Simulation summary

According to DD-PBE0 on HSE06 geometries, Fe on Ga's site next to Ge on Ga's site in wurtzite GaN (P63mc) (charge +1, spin 5/2, about Cs symmetry, nucleus: Ga with 4 N at 1.94 to 1.95 Å, 3.19 Å from the atom with the most spin, mean of 2 alike) (remark: the isotropic part lacks core polarization) has a ⁶⁹Ga isotropic hyperfine coupling of 7.00 MHz and a ⁶⁹Ga anisotropic hyperfine parameter b (A∥ = a + 2b) of 1.08 MHz.